* PtPdTe3S (space group P3m1): r2SCAN+D3(BJ) mean density of states in a window of roughly ±0.2 eV centred on EF 0.474 states/eV per atom
* BaIn2H2 (space group P-3m1): DFT-PBEsol mean density of states in a window of roughly ±0.2 eV centred on EF 0.050 states/eV per atom, G_VRH 32.21 GPa, E_Hill 75.32 GPa, c11 105.9 GPa, c12 26.99 GPa, c13 17.04 GPa
* PdAl2 (space group Fm-3m), (001) in-plane biaxial strain of +2.4%: DFT-HSE06 mean density of states in a window of roughly ±0.2 eV centred on EF 0.335 states/eV per atom, avg. Fermi velocity vF 12.16 10⁵ m/s, strain energy Es 8.958 meV atom⁻¹, average in-plane stress (σxx + σyy)/2 (tensile > 0) 3.466 GPa
* Ti3Co2Cu (space group P-3m1): WC mean density of states in a window of roughly ±0.2 eV centred on EF 1.041 states/eV per atom, spin polarisation of the electronic states near the Fermi level 25.14 %, maximum local spin moment 0.656 μB
* NbIrCo (space group P63/mmc), +2.4% uniaxial strain along [11-20]: DFT (LDA) mean density of states in a window of roughly ±0.2 eV centred on EF 0.768 states/eV per atom, strain energy Es 8.893 meV atom⁻¹, uniaxial stress σ (positive in tension) 9.024 GPa
* HfTe2 (space group P6_3mc), (0001) in-plane biaxial strain of -1%: optB88-vdW mean density of states in a window of roughly ±0.2 eV centred on EF 0.256 states/eV per atom, strain energy Es 2.034 meV atom⁻¹, average in-plane stress (σxx + σyy)/2 (tensile > 0) -0.982 GPa
* BeAg2SnTe4 (space group I-42m): MS-B86bl mean density of states in a window of roughly ±0.2 eV centred on EF 0.143 states/eV per atom
* NbMo2SiC4 (space group P3m1): LAK mean density of states in a window of roughly ±0.2 eV centred on EF 0.123 states/eV per atom
* NbTaV (space group Imma), +4.5% shear strain between [100] and [001]: r2SCAN-L mean density of states in a window of roughly ±0.2 eV centred on EF 1.332 states/eV per atom, strain energy Es 5.097 meV atom⁻¹, stress in shear 2.164 GPa
* MgScPt (space group Cmcm): DFT-HSE06 mean density of states in a window of roughly ±0.2 eV centred on EF 0.498 states/eV per atom
* W4AlGe (space group I422): DFT-r2SCAN mean density of states in a window of roughly ±0.2 eV centred on EF 0.578 states/eV per atom
* HfTiSe2Te2 (space group Pm), +1.5% biaxial strain in the (100) plane: OFR2 mean density of states in a window of roughly ±0.2 eV centred on EF 0.304 states/eV per atom
* Ti3WZn2 (space group P4/mmm), in the unit cell of Ti3WAl2: r2SCAN+SOC mean density of states in a window of roughly ±0.2 eV centred on EF 0.756 states/eV per atom
* TiMnTe4 (space group P-3m1), under 2 GPa: MS-B86bl mean density of states in a window of roughly ±0.2 eV centred on EF 0.525 states/eV per atom, spin polarisation of the electronic states near the Fermi level 33.31 %, maximum local spin moment 3.283 μB
* Nb3W2Mo2 (space group R-3m): DFT-HSE06 mean density of states in a window of roughly ±0.2 eV centred on EF 0.433 states/eV per atom
* TaW2 (space group Cmcm), in the unit cell of TaNb2: r2SCAN+SOC mean density of states in a window of roughly ±0.2 eV centred on EF 0.478 states/eV per atom
* CaAg4P2 (space group Cmmm), under 10 GPa: TPSS mean density of states in a window of roughly ±0.2 eV centred on EF 0.239 states/eV per atom
* In2AlGaN3Sb (space group Cm): rMGGAC (remark: doubtful) mean density of states in a window of roughly ±0.2 eV centred on EF 0.211 states/eV per atom
* Nb2Ta3 (space group C2/m), on the lattice of Nb2Mo3: rSCAN mean density of states in a window of roughly ±0.2 eV centred on EF 1.227 states/eV per atom
* TaPt5 (space group Cmmm), under 8 GPa: r2SCAN+SOC mean density of states in a window of roughly ±0.2 eV centred on EF 0.667 states/eV per atom
* Ba4SnP (space group P4/mmm), in the unit cell of Sr4SnP: HSE12+SOC mean density of states in a window of roughly ±0.2 eV centred on EF 0.499 states/eV per atom
* W2TiAl (space group P4_2/mmc): DFT-HSE06 mean density of states in a window of roughly ±0.2 eV centred on EF 0.722 states/eV per atom
* RhNiAl2 (space group Fm-3m): DFT-PBEsol mean density of states in a window of roughly ±0.2 eV centred on EF 0.610 states/eV per atom, avg. Fermi velocity vF 4.906 10⁵ m/s
* NaCl-type GaTe: DFT (LDA) mean density of states in a window of roughly ±0.2 eV centred on EF 0.379 states/eV per atom, avg. Fermi velocity vF 11.99 10⁵ m/s
* LaMo2Ga2C (space group P4/mmm), on the lattice of LaMo2Si2C: vdW-DF3-opt2 mean density of states in a window of roughly ±0.2 eV centred on EF 0.556 states/eV per atom
* TiMo2SiC4 (space group P3m1): MN15-L mean density of states in a window of roughly ±0.2 eV centred on EF 0.224 states/eV per atom
* CaFeF6 (space group R-3): DFT-r2SCAN (remark: doubtful: the average over energy may be far from the value at the Fermi level itself, and can even change the other way) mean density of states in a window of roughly ±0.2 eV centred on EF 0.660 states/eV per atom
* TiCu3Al4 (space group P4/mmm), in the unit cell of TiCu3Zn4: DFT-HSE06 mean density of states in a window of roughly ±0.2 eV centred on EF 0.452 states/eV per atom
* HfTaTi2N4 (space group Cmmm), in the unit cell of HfZrTi2N4: TM mean density of states in a window of roughly ±0.2 eV centred on EF 0.446 states/eV per atom
* HfAuZnIn (space group F-43m): SCAN+rVV10 mean density of states in a window of roughly ±0.2 eV centred on EF 0.286 states/eV per atom
* Ba2SrNa (space group F-43m), in the unit cell of Ba2SrCa: LAK mean density of states in a window of roughly ±0.2 eV centred on EF 1.446 states/eV per atom
* Mg3Hf4Zr2 (space group P-1): rev-vdW-DF2 (remark: doubtful: the cell isn't fully relaxed) mean density of states in a window of roughly ±0.2 eV centred on EF 0.578 states/eV per atom